Calculated properties

AlN(10-10), with one F on each top Al and one H on each top N, after replacing 2.2 N per nm² by 3 F each, 0.93 nm² cell
functional: r²SCAN+rVV10
remark: a rebuilt layer, which a real surface needn't reach; from a provisional projection
mean ICOHP of the intact back bonds to N after the modification (lifted surface Al bonded to 1 F of the added atoms): -6.31 eV